Within r2SCAN ΔSCF on r2SCAN+rVV10 geometries, a C atom (in C7H15N2, which has no bond to the surface; bonded to N and 2 C; one of 2 alike) of reacted N,N'-dimethyl-2,4-pentanediimine (enamine) (turned into C7H15N2 (with H from the slab, with no bond to the surface)) on α-cristobalite SiO$_2$(101) with 4.9 Q³ silanols/nm² (θ = 0.61 nm⁻²) (remark: not checked against measurements; other products may be lower) is found to have a core-level C 1s binding-energy shift (relative to C bonded to N and 2 C in gaseous Hnacnac, 1.34, 1.38 and 1.50 Å from its heavy neighbours) of 1.26 eV, an initial-state part of the C 1s shift (relative to C bonded to N and 2 C in gaseous Hnacnac, 1.34, 1.38 and 1.50 Å from its heavy neighbours) of 1.88 eV and a final-state (screening) part of the C 1s shift (relative to C bonded to N and 2 C in gaseous Hnacnac, 1.34, 1.38 and 1.50 Å from its heavy neighbours) of -0.62 eV.